First-principles data

| compound | symmetry | theory | E_form [eV/atom] |
|---|---|---|---|
| Ca3Ag2Sn4 | C2/m | r2SCAN meta-GGA | -0.5 |